When a neutral Rb vacancy in RbCuCl3 (C2/c) (40-atom cell, from the pure elements) is calculated with PBEsol, the formation enthalpy is 4.40 eV. We ran r²SCAN on a neutral vacant P site (VP) in ScPt5P (P4/mmm, #123) (28-atom cell, from the pure elements) and found that its formation enthalpy is 2.90 eV.